Computed values

| formula | method | remark | result |
|---|---|---|---|
| the gas-phase ion-pair formation e⁻ + SiHCl2Br → SiCl2Br⁺ + H⁻ + e⁻ | ωB97M-V//ωB97X-D3(BJ) | not checked against measurements | thermochemical reaction threshold ΔE(0 K) 10.78 eV |
| surface reaction CH3C(CH2)CH3_ads → CH3C(CH2)CH2_ads + H_ads on NiAl(110), Al/Ni termination | rev-vdW-DF2 | - | C–H distance in the transition state, breaking bond 1.93 Å; magnitude of the TS imaginary frequency with the slab atoms held fixed 131 cm^-1; q_ads(TS), net Bader charge -0.58 e; ΔZPE‡ (forward) -0.18 eV |